First-principles data

fluorinated β-Ga2O3(010), with 11.6 F per nm², ligand transfer F* + HI → I* + HF, which hands I to a top Ga atom (originally bonded to 3 F and 2 O), 1.37 nm² cell; ωB97M-V//r2SCAN+rVV10 (remark: not checked against measurements; the ligand ends on another atom; the surface is metastable, as it has a lower form); ΔEr from isolated reactants to desorbed products: -0.60 eV; product desorption energy: 0.69 eV
layer-doped t-ZrO2 (P42/nmc, Si cation fraction 12.5%, adjacent cation planes parallel to the polar phase's bc plane filled in succession), stress-free, Zr28Si4O64 cell; DFT-HSE06 (remark: not checked against measurements; the tetragonal cell is distorted, and is tetragonal only on average); average high-frequency dielectric constant ε∞: 4.49